Computed values

(2,4-dimethylpentadienyl)(ethylcyclopentadienyl)ruthenium adsorbed on a full inhibitor layer of acetic acid (bound by AcOH + OH* → C2H3O2* + H2O; 3.4 per nm²) on amorphous SiO2 surface with an OH density of 4.1 nm⁻² (1.45 nm² periodic slab model) was studied in transition-state theory on optB88-vdW//r²SCAN+rVV10 (remark: not checked against measurements; crowded by its periodic images; one patch of a glass that a learned potential made; the slab has a lower form; with estimated vibrations), where its Arrhenius activation energy of molecular desorption (250 °C) equals 0.94 eV, its log10 of the rate constant of molecular desorption in s⁻¹ (150 °C) equals 7.7, its log10 of the rate constant of molecular desorption in s⁻¹ (250 °C) equals 9.9 and its log10 of the rate constant of molecular desorption in s⁻¹ (350 °C) equals 11.3.